Simulation summary

compound & space group & method & result \\
\hline
B2 zirconium cobalt & Pm-3m, #221 & r2SCAN+D4 & spin moment of zirconium 0.21 μ_B; spin moment of cobalt 1.49 μ_B \\
tetragonal Zr-Au compound ZrAu2 & I4/mmm, #139 & PBE & spin moment of zirconium 0.08 μ_B \\